DFT results

With DFT-PBEsol, we obtain for PtLaGe₂Si (I4mm) (remark: without LO-TO splitting) a maximum zone-center phonon frequency (no LO-TO splitting) of 371 cm⁻¹.
Calculations on NaBrCl₂ (R3̄m) with PET-MAD-S 1.6 (machine-learned potential) (remark: doubtful: it relaxed to a cell whose proportions differ from the given one's by over 8%) yield a V/N of 26.5 Å³/atom.
With PET-OMAD-S+D3(BJ) (machine-learned potential), we obtain for In3GaSe4 (R3m) a lowest ω_opt(Γ) (< 0 if imaginary) of 22.87 cm⁻¹.
With M06-SX, we obtain for ScInN2 (P4/nmm) a calculated E_gap of 1.86 eV.
With DFT-HSE06, we obtain for MgAg₂SiS₃Se (Cm) a theoretical density of 4.057 g/cm3, an average distance from each atom to its closest neighbor of 2.302 angstrom, a unit cell dimension a of 7.910 angstrom, a b lattice parameter of 7.792 angstrom, a lattice parameter c of 7.076 angstrom and an interaxial angle β in the conventional cell of 123.7 deg.
With HSE12s, we obtain for LiRbI₂O₆ (Pm) a bulk modulus of 12 GPa.
Calculations on C15 Cr₂Nb (Fd3̄m) (+2.4% uniaxial strain along [110]) with DFT-HSE06 (remark: doubtful: this method may have relaxed the cell to another structure than the given one; without LO-TO splitting) yield a maximum zone-center phonon frequency (no LO-TO splitting) of 428 cm⁻¹.
Calculations on AlB₃As₄ (R3m) (at 20 GPa) with DFT-r2SCAN yield a near-Fermi-level density of states (DOS, window half-width ≈ 0.2 eV) of 0.101 states/eV per atom.
With DFT-r2SCAN, we obtain for VMoTi₂N₄ (P3m1) (on the lattice of Cr2MoVN4) (remark: without LO-TO splitting) a maximum zone-center phonon frequency (no LO-TO splitting) of 702 cm⁻¹.
Calculations on Nb3Co2Ga3 (P-62m) with DFT-r2SCAN yield a lowest ω_opt(Γ) (< 0 if imaginary) of 125.7 cm⁻¹.
With DFT-PBEsol, we obtain for AuCaSrP (F4̄3m) a calculated smallest valence-to-conduction band gap at the same k-point of 0.701 eV.
With DFT-r2SCAN, we obtain for CdAgNaSiS₂Se₂ (P1) a formation energy of -0.74 eV per atom.